Calculated properties

| Compound | Space group | System | Functional | Remark | Isotropic ¹³⁷Ba hyperfine coupling a [MHz] | Axial ¹³⁷Ba hyperfine coupling b (A∥ = a + 2b) [MHz] |
|---|---|---|---|---|---|---|
| monoclinic hafnium dioxide | P2$_{1}$/c, #14 | Sn-Ba pair (Sn$_{\mathrm{Hf}}$–Ba$_{\mathrm{Hf}}$), charge -1, spin 1/2, about C1 symmetry, nucleus: Ba with 8 O at 2.38 to 3.21 Å, part of the defect, 4.43 Å from the atom with the most spin | PBEsol on HSE06 geometries | the isotropic part lacks core polarization | 78.4 | 29.4 |